Ti4Pt7Ge6 [Im-3m], at 2.5 GPa
functional: LAK
net moment: 0.38 μB per atom

BiRuCa2O6 [C2/m]
functional: LAK
net moment: 0.30 μB per atom

Zn4FeSc2Ge2 [I4/mmm], at the lattice parameters of Sc2FeAl4Ge2
functional: r2SCAN
net moment: 0.26 μB per atom

Cr2O3 [Immm], spins parallel
functional: HSE06
net moment: 1.20 μB per atom

NiCo3 [R-3m], ε_biax = +3% in the (0001) plane, all other strains zero
functional: LDA
net moment: 1.37 μB per atom

CuAl2-type iron digermanide
functional: MS-PBEl
net moment: 0.42 μB per atom

AlCr3N2 [P63/mmc]
functional: HSE06
net moment: 1.40 μB per atom

In3CoAu3Pd2 [P-62m], pressurized to 5 GPa
functional: revTPSS
net moment: 0.18 μB per atom